Simulation summary

* amorphous InGaZnO4, O atom (bonded to 1 Ga and 2 Zn; 1.80 Å from the defect) at interstitial H (charge +1; as a hydroxyl; nearest metals Ga at 2.5 Å, Zn at 2.6 Å, Zn at 2.7 Å, In at 2.7 Å and Zn at 3.1 Å): r²SCAN (remark: not checked against measurements; a learned potential made the glass; without the cell's charged background, about 0.2 eV higher per unit of positive charge; with the core hole its sign may differ) O 1s binding energy shift in the initial-state approximation, relative to the O mean in the pristine film -0.19 eV, initial-state oxygen 1s core-electron binding energy minus that of the same atom without the defect 0.35 eV
* CH3-terminated amorphous SiO2 (4.1 Si-CH3 nm⁻²), surface O atom (bonded to 2 Si, and to Al of the adsorbate; 1.5 Å below the adsorbate-free surface's top heavy atom) beside intact adsorbed AlMe3, 0.69 nm⁻² coverage: PBEsol ΔSCF on r2SCAN+rVV10 geometries (remark: its lab check passed, but had no case like this; one small patch, and a learned potential made the glass; at best metastable, as a reacted form is lower) O 1s binding energy (referenced to the vacuum level of the adsorbate-free surface, calibrated to one measured line) 537.80 eV, O 1s core-level shift with respect to the substrate line 0.49 eV